Computed values

- magnesium thioaluminate (P-42m): TM ΔEf -1.22 eV atom⁻¹
- Zn3Be3Se5Te (P3m1): PBEsol ΔEf -0.63 eV atom⁻¹
- LaAuZn3 (I4mm): r2SCAN+SOC ΔEf -0.51 eV atom⁻¹
- ordered Ti0.5Hf0.5S0.5Se1.5 (P3m1): r2SCAN (remark: doubtful: it includes the strain energy of another functional's geometry) ΔEf -1.49 eV atom⁻¹
- NbCu (P4/mmm): RPA@r2SCAN ΔEf 0.11 eV atom⁻¹
- Mg2B (P-3m1): r2SCAN ΔEf -0.07 eV atom⁻¹
- Na2LiMoF6 (Fm-3m): r2SCAN ΔEf -2.82 eV atom⁻¹
- BaSrAgAuO4 (P-1): r2SCAN ΔEf -1.61 eV atom⁻¹